Computed values

formula; symmetry; case; method; remark; result; lab value
Zn2LaBaSi2; P-3m1; -; r²SCAN; -; E_form -0.60 eV atom⁻¹; -
VWPt6; P-6m2; neutral V-on-Pt antisite (site 1 of 2), 24-atom cell; GGA-PBEsol; -; density of states within about 0.4 eV of the Fermi energy 0.876 states/eV per atom; -
chalcopyrite-ordered In0.5Ga0.5As; -; -; HSE; -; atomic volume 25.6 A^3/atom; -
LiHTe (110); Pmc21; slab thickness = 11.2 Å; GGA-PBEsol; -; "slab thickness between the outermost nuclei 10.47 Å; closest atom–atom distance 1.676 Å"; -
In6IrSr; Pmma; V_Ir^{0}, simulation box of 32 atoms; r2SCAN+SOC; -; density of states within about 0.4 eV of the Fermi energy 0.352 states/eV per atom; -
CeNi2Ge2; I4/mmm; (100) surface, 6.1 Å film; GGA-PBEsol; -; total magnetic moment per atom 0.10 μB per atom; -
Sn4Ni2Pt; R-3m; -; r2SCAN+SOC; -; density of states within about 0.4 eV of the Fermi energy 0.342 states/eV per atom; -
stannite SnHgCu2Te4; -; As_Sn, 1/4 substitution; HSE; -; calculated gap between the highest occupied and lowest unoccupied levels 0.000 eV; -
Ba2O (100); P4/nmm; slab thickness = 10.1 Å; HSE; -; calculated band gap E_g 0.00 eV; -
Pt5RhTa6 (001); Immm; slab thickness = 5.9 Å; HISS; doubtful: it includes the strain energy of another functional's geometry; surface energy per unit area 2.96 J/m2; -
Al2Pt2Ba; P4/nmm; -; r2SCAN+D3(BJ); -; density of states within about 0.4 eV of the Fermi energy 0.530 states/eV per atom; -
tin disulfide; Fd-3m; -; DFT-LDA; -; "calculated largest gap near E_F 1.085 eV; calculated gap between the highest occupied and lowest unoccupied levels 1.085 eV"; SnS2 (P-3m1): band gap 2.22 eV (single crystal, n-type, grown by chlorine vapor transport)